We ran transition-state theory on optB88-vdW//r2SCAN+rVV10 on the reaction MoO2Cl2 → MoO2Cl* + Cl* at a full inhibitor layer of octylphosphonic acid (bound by OctPO3H2 → PC8H18O3* + ½ H2; 5.0 per nm²) on bare TiN(100) (1.78 nm² cell, gas at 10 Pa) (remark: not checked against measurements; a higher saddle may lie on the way; no saddle was found; the product can fall back, so it assumes a further step that takes 1 s; the products lie above the transition state; with estimated vibrations) and found that its log10 of the net rate per site in s⁻¹, ignoring competing reactions (250 °C) is -16.4, its log10 of the net rate per site in s⁻¹, ignoring competing reactions (400 °C) is -15.9 and its log10 of the net rate per site in s⁻¹, ignoring competing reactions (550 °C) is -15.6.

When GaCl3 adsorbed on amorphous HfO2 surface bearing 6.7 OH groups per nm² (supercell area of 1.19 nm²) is calculated with r2SCAN+rVV10 (remark: includes a surface proton's move; one patch of a glass that a learned potential made), the change in the cell's dipole moment on adsorption (positive if its positive end points outward) is -0.43 e Å, the zero-point correction to the adsorption energy is 0.03 eV and the harmonic entropy of adsorption (250 °C, 1 bar) is -178 J/(mol K).

When the reaction MoO2Cl2 → MoO2Cl* + Cl* at a full inhibitor layer of butanethiol (bound by BuSH → C4H9S* + ½ H2; 5.6 per nm²) on Cu (110), bare (supercell area of 1.08 nm²) is calculated with optB88-vdW//r2SCAN+rVV10 (remark: not checked against measurements; the inhibitors move aside, over an unknown barrier), the reaction energy (from the separated reactants to the adsorbed products) is 0.02 eV.

We ran HSE06-D3(BJ)//r2SCAN+rVV10 on the reaction [C6H6N]* + WOCl4 → Cl* + [C6H6N]WOCl3 at a full inhibitor layer of aniline (bound by aniline + OH* → C6H6N* + H2O; 4.5 per nm²) on amorphous Al2O3 surface bearing 7.2 OH groups per nm² (supercell area of 1.11 nm²) (remark: not checked against measurements; one patch of a glass that a learned potential made; the slab has a lower form) and found that its reaction energy (from the separated reactants to the separated products) is -0.31 eV.